[WC] monoclinic LiCaGaN2 (space group P2_1/c, monoclinic), substitutional As impurity at the N site (site 2 of 2), sublattice concentration 1/16 (remark: doubtful: it includes the strain energy of another functional's geometry): energy of substitution = 2.58 eV